Computed values

When a neutral Pd-site vacancy in PdCo3 (P4/mmm, #123) (Co-rich environment, 32 atoms per supercell) is calculated with r2SCAN+rVV10 (remark: doubtful: it includes the strain energy of another functional's geometry), the ΔEf is 1.7 eV.
When a neutral O self-interstitial in IrRb4O4 (I4/m, #87) (pure-element reservoirs, 36-atom supercell) is calculated with HSE06 (remark: not the ground state; doubtful: it includes the strain energy of another functional's geometry), the ΔEf is -0.2 eV.